DFT results

| formula | symmetry | method | result |
|---|---|---|---|
| α-Li₅AlO₄ | - | HSE06 | theoretical lowest direct bandgap 6.63 eV |
| HfVO₄ | P2/c | r²SCANh | theoretical lowest direct bandgap 2.16 eV; bandgap calculated with spin–orbit coupling (SOC) 1.98 eV; mass density 7.97 g/cm³; ΔE vs. competing phases 9 meV/atom |